Computed values

With r2SCAN meta-GGA, we obtain for the substitutional-interstitial Mg-N pair (Mg on the Cu site) in copper (space group Fm-3m, #225) (108-site cell, d_pair = 4.05 Å, 1 host neighbor in common, CN(N–Cu) = 6) a shortest N-Cu distance of 1.91 Å.